First-principles data

Crystal, Case, Theory, Electron affinity (EA) [eV]
germanium-IV (110), "film thickness: 9.8 Å, termination: H", DFT (PBEsol), 4.09